First-principles data

## clean InN(10-10), reaction Be (adatom) + In (top layer) → Be (top layer) + In (adatom) (an adatom's exchange into the top layer), 1.61 nm² cell
r2SCAN+rVV10 results
remark: not checked against measurements; a carrier lies partly on the slab's underside
forward reaction barrier, Ea,fwd: 0.67 eV
energy barrier of the reverse step: 2.17 eV

## zinc-doped ZrO2 in the polar Pca2_1 phase, Zn on 3.12% of cation sites with compensating V_O on 1.56% of O sites, no applied stress, random alloy modelled by one Zr31ZnO63 SQS, single-domain, axis convention: 1 the longest axis, 3 parallel to P on the fluorite-referenced branch
DFT-LDA results
remark: not checked against measurements
d33: -3.1 pm/V
d31: -0.7 pm/V
d32: -3.4 pm/V
d15: -1.8 pm/V
d24: 9.4 pm/V
clamped-film piezoelectric coefficient d33,f along c: -4.52 pm/V

## SiBrCl on the Si-terminated (110) surface of Mo3Si
rev-vdW-DF2 results
shortest adsorbate-surface Si-Si bond length: 2.37 Å
shortest Si-Mo distance (adsorbate Si, surface Mo): 2.46 Å
shortest Br-Mo distance (adsorbate Br, surface Mo): 2.81 Å
intra-adsorbate Cl–Si bond length: 2.08 Å
intra-adsorbate Si–Br bond length: 2.39 Å

## α-silicon nitride, vanadium substituting for Si, Wyckoff position 6c, coordinated by 4 N at an average distance of 1.74 Å
r2SCAN with HSE06 band edges results
remark: such peaks were too low in GaN; this method missed its lab check on levels
peak photon energy emitted if hole capture by the -1 charge state is radiative: 2.35 eV

## amorphous indium zinc oxide with an atomic In:Zn ratio of 1:3, O atom (neighbours Zn at 1.94 Å (which has 4 O), Zn at 1.99 Å (4 O), Zn at 2.00 Å (4 O), Zn at 2.22 Å (5 O)), no defects, quench #2, broadening = 1 eV, energy calibrated to expt. ZnO peak
r2SCAN with a full core hole results
remark: not checked against measurements; a learned potential made the glass
absolute height of the 1st of 3 peaks in the oxygen K-edge absorption spectrum: 1.07 Mb
X-ray absorption cross-section σ at the 2nd of 3 O K-edge peaks: 0.41 Mb
O K-edge XANES peak cross-section (peak 3 of 3): 0.46 Mb

## isolated neutral Rh–Rh diatomic system, lowest state found, E(AB) − E(A) − E(B)
scalar-relativistic Hartree-Fock results
remark: not checked against measurements
interaction energy at a separation of 1.4 Å: 31.05 eV
interaction energy at a separation of 1.5 Å: 20.28 eV
interaction energy at a separation of 1.6 Å: 13.43 eV
interaction energy at a separation of 1.8 Å: 6.911 eV
interaction energy at a separation of 2 Å: 3.479 eV
interaction energy at a separation of 2.2 Å: 1.264 eV

## an extra Li atom in borosilicate glass with four B to 15 Si, charge +1, mean over cells
HSE06 on r2SCAN geometries results
remark: not checked against measurements; the glass is a bond-switching model
migration energy barrier to a distance of 10 Å, referenced to the lowest site: 0.67 eV

## cubic indium phosphide (F-43m), In vacancy (V_In), most favourable atomic arrangement for each defect charge
DD-r2SCAN results
triply degenerate eigenvalue of the elastic dipole tensor (q = -3, EF = Ev, > 0 for dilatation of the crystal): -8.5 eV

## a-In–Ga–Zn–O with cation ratio In:Ga:Zn = 3:1:2, O atom (bonded to 3 In and 1 Zn; 2.68 Å from the defect) at an O vacancy holding one H (charge +1; as H on metal; the missing O was bonded to 2 In and 2 Zn; nearest metals Zn at 1.8 Å, In at 2.1 Å, In at 2.5 Å, Zn at 2.6 Å and In at 3.1 Å)
LAK on r2SCAN geometries results
remark: such values missed their lab check; a learned potential made the glass
¹⁷O quadrupolar coupling constant C_Q: -2.37 MHz

## one Fe atom on a free-standing graphene membrane with a H-terminated nanopore made by removing one six-membered ring, with 6 rim atoms bearing one H each, at its landing site
r2SCAN+rVV10 results
remark: this method missed its lab check
distance from the sheet's mid-plane: 1.47 Å

## hydrogenated amorphous silicon (a-Si:H) containing 10% hydrogen (H12Si108 supercell), one CO2 molecule
r2SCAN+rVV10 results
remark: not checked against measurements; a learned potential made the glass; for the intact gas, which may also react with the glass; may be too low, as a cell with no path isn't counted
barrier to permeation (highest point of the easiest path through the glass, relative to the free gas, median from one cell): 1.44 eV
barrier to permeation with zero-point energy (highest point of the easiest path through the glass, relative to the free gas, median from one cell): 1.47 eV
barrier to diffusion (highest point of the easiest path through the glass, relative to the lowest site, median from one cell): 1.35 eV
barrier to diffusion with zero-point energy (highest point of the easiest path through the glass, relative to the lowest site, median from one cell): 1.35 eV

## a-InGaZnO4 (cooling rate 3 K/ps), Ga atom (neighbours O at 1.81, 1.88 and 1.93 Å; H at 1.53 Å; nearest metal Zn at 2.77 Å; 1.53 Å from the defect) at an O vacancy holding two H (charge 0; as two H on metals; the missing O was bonded to 2 In and 1 Zn; nearest metals In at 2.0 Å, In at 2.1 Å, Zn at 2.2 Å, Ga at 2.9 Å and Zn at 3.3 Å)
HSE06 on r2SCAN geometries results
remark: such values missed their lab check; a learned potential made the glass
⁷¹Ga QCC (C_Q): -33.7 MHz
asymmetry parameter η of the electric field gradient tensor: 0.78

## substitutional Br impurity at a lattice site 2.1 Å beneath the (0001) surface of Ru
r2SCAN+rVV10 on rescaled rev-vdW-DF2 geometries results
remark: the same calculation in rev-vdW-DF2 missed its lab check on pure metals
Br-for-Ru substitutional energy with μ(Br) = E(HBr, gas) − ½E(H2, gas) and μ(Ru) = E(solid Ru) per atom: 4.76 eV
segregation energy E_seg with respect to the same type of site at a depth of 4.2 Å (negative if this site is favoured): 0.22 eV

## amorphous Al2O3 with 7.2×10¹⁴ OH/cm², reaction O-[C4H12NSi]* + WF6 → O-WF5* + [C4H12NSi]F at a full inhibitor layer of bis(dimethylamino)dimethylsilane (bound by SiMe2(NMe2)2 + H* → SiC4H12N* + C2H7N; 1.8 per nm²), less one molecule per cell,, 1.11 nm² slab cell, gas phase at 10 Pa
transition-state theory on HSE06-D3(BJ)//r2SCAN+rVV10 results
remark: not checked against measurements; an unconfirmed saddle; one patch of a glass that a learned potential made; other bonds change too; the slab has a lower form; with estimated vibrations
log10(r_net / s⁻¹) per site at 250 °C, competing reactions neglected: -0.5
log10(r_net / s⁻¹) per site at 400 °C, competing reactions neglected: -0.7
log10(r_net / s⁻¹) per site at 550 °C, competing reactions neglected: -0.8

## tetragonal (P42/nmc) ZrO2 with Gd on 3.12% of the cation sites and F on 1.56% of the anion sites, stress-free, one quasi-random Zr31GdO63F cell
r2SCAN meta-GGA results
remark: the same calculation in r2SCAN+rVV10 missed its lab check
energy difference from the polar Pca2_1 phase, E − E(Pca2_1): 31.2 meV per formula unit

## nickel monosilicide (Pnma), B randomly substituted for Si, concentration 24% on the silicon sublattice, 12.0 per 100 sites overall, frozen ions, orientationally averaged
PBEsol + Kubo-Greenwood results
remark: not checked against measurements; the extrapolation to zero broadening is over 20% unsure; a cell changed shape, which a film might not allow
residual resistivity ρ0: 26.3 micro-ohm cm
residual resistivity per unit defect concentration: 2.2 μΩ cm per % of sites

## O-deficient orthorhombic Pca2_1 HfO2 with uncompensated vacancies on 6.25% of the O sites, stress-free Hf32O60 supercell, uniform ferroelectric switching through the tetragonal phase
DFT (PBEsol) results
remark: not checked against measurements
switching barrier Eb: 70.4 meV per formula unit
energy of the switched state relative to the initial state, with the dopant sites unchanged: 0.1 meV per formula unit
half of the polarisation reversal 2P_s along the c-axis: 57.1 μC cm⁻²

## brookite TiO2 with 1 Al for Ti and 1 Ta for Ti in 8 formula units, minimum-energy configuration among those examined, symmetry P1, at zero applied stress
HSE06 on r2SCAN+rVV10 geometries results
remark: not checked against measurements; the brookite cell's phonons weren't tested
theoretical electronic band gap: 3.98 eV

## dissociative attachment process e + GeHF3 → F⁻ + GeHF2 in the gas phase
PBE0-D3(BJ)//ωB97X-D3(BJ) results
remark: not checked against measurements
thermodynamic threshold (T = 0 K): 2.06 eV

## MgCl2(10-14) slab, reaction Mg* + Cl* + HCOOH(g) → Mg(HCOO)* + HCl(g) at a top Mg atom (originally bonded to 5 Cl), lateral cell area of 1.56 nm²
RPBE//r2SCAN+rVV10 results
remark: not checked against measurements
ligand uptake energy (negative = exothermic): 0.14 eV

## bare W(110), reaction TaCl5 → TaCl4* + Cl* at a full inhibitor layer of (dimethylamino)trimethylsilane (bound by SiMe3(NMe2) → SiC5H14N* + ½ H2; 2.0 per nm²), less one molecule per cell,, 1.48 nm² cell, gas at 10 Pa
transition-state theory on r2SCAN+rVV10 results
remark: not checked against measurements; with estimated vibrations
Ea(from adsorbed state, 400 °C) in the Arrhenius rate law: 0.94 eV
log10 of the prefactor of the reaction from the adsorbed state in s⁻¹ at 400 °C: 13.2
decadic logarithm of the rate coefficient in s⁻¹ for reaction out of the adsorbed state at 400 °C: 6.2
log10 of the rate constant of the reverse reaction in s⁻¹ at 400 °C: 3.7
log10 of the one-way (forward) rate per site in s⁻¹ at 400 °C, with no reverse reaction: 4.0

## free pair of neutral nitrogen and rhodium atoms, screened-to-unscreened ratio of the internuclear potential, for the lowest state found
scalar-relativistic r2SCAN results
remark: not checked against measurements
V(r)/[Z₁Z₂e²/(4πε₀r)] at a separation of 0.15 Å: 0.342
V(r)/[Z₁Z₂e²/(4πε₀r)] at a separation of 0.2 Å: 0.267
V(r)/[Z₁Z₂e²/(4πε₀r)] at a separation of 0.25 Å: 0.210
V(r)/[Z₁Z₂e²/(4πε₀r)] at a separation of 0.3 Å: 0.164
V(r)/[Z₁Z₂e²/(4πε₀r)] at a separation of 0.35 Å: 0.130
V(r)/[Z₁Z₂e²/(4πε₀r)] at a separation of 0.4 Å: 0.105

## m-Hf0.5Zr0.5O2 (001) slab in vacuum (P21/c, 3 cation layers), Hf and Zr alternating from plane to plane, clean and uncapped
one-shot HSE06 on r2SCAN+rVV10 orbitals and geometries results
remark: not checked against measurements; it may have no barrier to the lower form; only metastable
γ_surf (mean of both faces): 1.74 J m-2
E_rel (reference: bulk monoclinic P21/c): 962.1 meV per cation

## antiparallel bilayer of BN in Ab Cb stacking, stacking listed bottom to top, anions in uppercase
r2SCAN+rVV10 results
van der Waals gap (distance between facing atomic planes): 3.333 Å
ω_shear (rigid layers): 27.7 cm⁻¹
rigid-layer LBM frequency: 86.1 cm⁻¹